Calculations on TeSO4 (space group Ima2) with r²SCAN yield an onset of strong absorption (10 per μm) of 3.823 eV, a reflectance at 589 nm of 13.46 %, a refractive index at 589 nm of 2.159, an extinction coefficient at 589 nm of 0.000, a refractive index at 193 nm of 1.845 and an extinction coefficient at 193 nm of 1.031.
With optPBE-vdW, we obtain for a neutral Al vacancy in BaZnAlSi2 (space group I-4m2) (25-atom cell) a density of states within about 0.4 eV of the Fermi level of 0.319 states/eV per atom.
Calculations on Pb6STe5 (space group C2/m) with HSE06 yield a calculated band gap of 1.1 eV.
With v2-sregTM, we obtain for the MoCr8 (101) surface (space group I4/mmm) (10.8-Å-thick slab) a density of states within about 0.2 eV of the Fermi level of 0.935 states/eV per atom.
Calculations on Pd8TaIn7 (space group Fd-3m) (far pair) with r²SCAN yield a shortest distance between the two Ta atoms of 5.654 Å.
Calculations on a neutral native Fe interstitial in Sr2Fe2OSe2F2 (space group I4/mmm) (36-atom cell, chemical potentials of the pure elements) with r²SCAN (remark: doubtful: the reference from which the result counts may be unsound) yield a formation energy of 2.8 eV.
With HSE06, we obtain for Rb2Cd2OSeS (space group P-1) a calculated band gap of 2.5 eV.
With MACE-MPA-0 (machine-learned potential), we obtain for a Fe-on-Co substitution in Sc3CoPd2 (space group P4/mmm) (1 in every 4 substituted) a substitution energy of 0.5 eV.
Calculations on Sr substituting for La (site 1 of 2) in cubic La2O3 (space group Ia-3) (1 in 16) with PBEsol+SOC (remark: doubtful) yield a net spin moment of the cell of 0.221 μB and a largest spin moment on one atom of 0.016 μB.
Calculations on Ca3Mg2In3 (space group Immm) with PBEsol yield a volume of 26 Å³/atom.
With rev-vdW-DF2, we obtain for the Pt4Pd4Bi (100) surface (space group I4/mmm) (4.2-Å-thick slab) a density of states within about 0.2 eV of the Fermi level of 1.814 states/eV per atom.
Calculations on neutral In on the Sb site (next to 6 In and 2 Sb) in In6AsSb5 (space group Amm2) (supercell of 24 atoms) with HSE06 yield a density of states within about 0.4 eV of the Fermi level of 0.302 states/eV per atom.
With MS-B86bl, we obtain for MgOsO4 (space group Cmmm) (remark: doubtful: the gap is so narrow that the bands may be inverted) a hole mass (harmonic mean over directions) of 1.340 m_e.
Calculations on the NiGe4 (001) surface (space group P4/nbm) (10.4-Å-thick slab) with HSE06 (remark: doubtful: it includes the strain energy of another functional's geometry) yield a surface energy of 0.5 J/m2.
With HSE06, we obtain for the YPdAs (11-20) surface (space group P6_3mc) (8.6-Å-thick slab) a calculated band gap of 0.6 eV.
With HSEsol, we obtain for Hf substituting for Sc in ScCu3Ga2 (space group P63/mmc) (1 in 6) a density of states within about 0.4 eV of the Fermi level of 0.278 states/eV per atom.
Calculations on a P-on-N substitution (site 1 of 7) in ZrTi5NbN7 (space group Cm) (1 in every 21 substituted) with r²SCAN yield a lattice constant a of 10.23 Å, a lattice constant b of 3.081 Å, a lattice constant c of 9.231 Å, a mean distance from the doped site to its 6 nearest neighbours of 2.328 Å and a change in volume per atom of 2.741 %.
Calculations on an ultrathin sheet of Tl2O2ClBr (space group Pmm2) (1L) with r2SCAN+D3(BJ) yield an electron effective mass of 0.35 m_e.
With r2SCAN+SOC, we obtain for the Ag2CrO2 (10-10) surface (space group P-3m1) (5.0-Å-thick slab) a density of states within about 0.2 eV of the Fermi level of 0.268 states/eV per atom, a largest spin moment on one atom of 2.696 μB and a largest orbital moment on one atom, in size of 0.027 μB.
With r²SCAN, we obtain for VAsTe (space group Immm) a density of states within about 0.4 eV of the Fermi level of 0.474 states/eV per atom, a spin polarisation near the Fermi level of 42.63 % and a largest spin moment on one atom of 1.237 μB.
As measured, undoped TiO2 (anatase, I41/amd) has a band gap of 3.2 eV (bulk). With HSE06, we obtain for a P-on-Ti substitution in ramsdellite titanium(IV) oxide (space group Pnma) (1 in every 8 substituted) a calculated widest gap near the Fermi level of 2.103 eV, a calculated gap between filled and empty levels of 1.600 eV, a net spin moment of the cell of 1 μB and a largest spin moment on one atom of 0.667 μB.
With vdW-DF-cx, we obtain for a neutral Sr vacancy (site 2 of 2) in Sr5Cu2O8 (space group I4/mmm) (supercell of 45 atoms) (remark: doubtful: the moment doesn't fit the electron count, so bands are partly filled on this k-mesh) a net spin moment of the cell of 1.703 μB and a largest spin moment on one atom of 0.158 μB.
With optB88-vdW, we obtain for Nb4Co3RuAl2 (space group C2) (remark: doubtful: it includes the strain energy of another functional's geometry) an energy of mixing from Nb2Co2Al and Nb2Ru2Al in the Immm structure of -0.382 meV/atom.
With r²SCAN, we obtain for the MgHfAs2 (11-20) surface (space group R-3m) (7.6-Å-thick slab) an ionization potential of 4.7 eV.